Computed values

K2Sc2Bi2S [I4/mmm, tetragonal]
functional: r2SCAN+rVV10
energy of formation: -1.15 eV/atom

NiMo6Te8 [P1, triclinic]
functional: r2SCAN meta-GGA
energy of formation: -0.28 eV/atom